regular near-interface Si-Si bond in a nitrided-SiO2/Si(001) stack, 1.1 Å into the Si from interface 2, at a site bonded to 1 O + 3 Si, Fermi level at the VBM of Si; DFT (r2SCAN) (remark: one site in one model; not checked against measurements); relative formation energy at q = 0, referenced to the neutral site as built 0.00 eV